Simulation summary

Q: What does HSE06 with spin-orbit coupling give for Ga16AsN15 (Im-3m)?
A: The narrowing of HSE06's band gap by spin-orbit coupling is 0.04 eV.

Q: What does HSE06 with spin-orbit coupling give for ZrSbSe (#71)?
A: The narrowing of HSE06's band gap by spin-orbit coupling is 0.00 eV.

Q: What does HSE06 with spin-orbit coupling give for Pb₅Bi₃ (#140)?
A: The narrowing of HSE06's band gap by spin-orbit coupling is 0.00 eV.

Q: What does HSE06 with spin-orbit coupling give for Ag₂BiSbSe₄ (#119)?
A: The narrowing of HSE06's band gap by spin-orbit coupling is 0.00 eV.

Q: What does HSE06 with spin-orbit coupling give for Y₄BiS₂ (#63)?
A: The narrowing of HSE06's band gap by spin-orbit coupling is 0.00 eV.

Task: estimate the HSE06 with spin-orbit coupling result for BiPdS (#198).
Answer: narrowing of HSE06's band gap by spin-orbit coupling 0.00 eV

Q: What does HSE06 with spin-orbit coupling give for InAlBi2 (I-42d)?
A: The narrowing of HSE06's band gap by spin-orbit coupling is 0.00 eV.

Task: estimate the HSE06 with spin-orbit coupling result for Rb₂In₇Bi (#99).
Answer: narrowing of HSE06's band gap by spin-orbit coupling 0.00 eV

Q: What does HSE06 with spin-orbit coupling give for CaZrNi₂As₂ (#194)?
A: The narrowing of HSE06's band gap by spin-orbit coupling is 0.00 eV.